First-principles data

According to LAK on r2SCAN geometries, an O atom (bonded to 1 In and 2 Zn; 3.04 Å from the defect) at interstitial H (charge -1; as a hydroxyl; nearest metals Zn at 2.4 Å, In at 2.6 Å, In at 2.6 Å, In at 2.9 Å and Zn at 3.2 Å) in low-density amorphous InGaZnO4 (4.75 g/cm³) (remark: such values missed their lab check; a learned potential made the glass; it may ionize in a larger cell; metals trap two of the electrons, and in HSE06 such forms are almost never as stable as charge +1) has a quadrupole coupling C_Q of ¹⁷O of 4.19 MHz.